Simulation summary

Formula & Space group & System & Theory & Remark & Lowest stable charge state q [e] \\
\hline
2H-MoTe$_{2}$ & P6$_{3}$/mmc & Ge on the Mo site & HSE06 & a charge may not be stable & -2 \\